Simulation summary

## Hf2ZrCN2 (I4/mmm)
MACE-MPA-0 (machine-learned potential) results
remark: without LO-TO splitting
highest zone-center phonon frequency: 484 cm-1